{"formula": "initially clean Al(110) after adsorption of 1.1 H atoms per nm²", "case": "surface area of 0.90 nm² per cell", "xc": "r²SCAN+rVV10", "remark": "from a provisional projection", "mean H-Al ICOHP for added H bonded to 1 Al [eV]": -5.38, "ICOBI bond index of the H–Al bonds, averaged over added H with Al coordination number 1": 0.84}